formula  case  theory  remark  log10(R_Ru(0001)/R_HfO2) for uptake at 150 °C  log10(R_Ru(0001)/R_HfO2) for uptake at 250 °C  log10(R_Ru(0001)/R_HfO2) for uptake at 350 °C
bare Ru(0001) vs. a-HfO2 (6.7 OH/nm²)  initial uptake of tricarbonyl(trimethylenemethane)ruthenium after the inhibitor bis(dimethylamino)dimethylsilane (100 Pa; a full layer wherever it stays), precursor at 10 Pa  transition-state theory on r2SCAN+rVV10 (no better than guessing on published processes)  this method missed its lab check on sticking probabilities; first steps on ideal surfaces, not a film's selectivity; one patch of a glass that a learned potential made; this approach missed its lab check on selectivity; uptake on HfO2 may be too high; uptake on Ru(0001) may be too high  14.6  11.7  9.7